Simulation summary

compound & space group & system & theory & density of states N(E) averaged over approximately E_F ± 0.2 eV [states/eV per atom] \\
\hline
Rb2SbCl6 & Fm-3m & (111) facet, 11.7 Å thick film & r2SCAN+rVV10 & 0.366 \\